Simulation summary

r²SCAN+rVV10 run on free-standing (011) slab of polar orthorhombic (Pca21) HfO₂ with 8 cation layers, bulk P ∥ c, 1×2 cell, 3 × [OH⁻(ads) on the +P face, H⁺(ads) on the −P face] per 74 Å² cell (remark: not checked against measurements; it may have no barrier to the lower form; only metastable) finished: effective coordination number in cation layer 7 (counted from the polarization's positive face) = 6.5, effective coordination number in cation layer 8 (counted from the polarization's positive face) = 5.3
r²SCAN+rVV10 run on free-standing (001) slab of polar orthorhombic (Pca21) Hf₀.₅Zr₀.₅O₂ with 8 cation layers, c-axis bulk polarization, alternating hafnium and zirconium planes, uncovered surfaces, face polarity assigned as cut (remark: not checked against measurements; the film left that phase as it relaxed, and what it became depends on the search) finished: effective coordination number in cation layer 7 (counted from the polarization's positive face) = 5.8, effective coordination number in cation layer 8 (counted from the polarization's positive face) = 4.8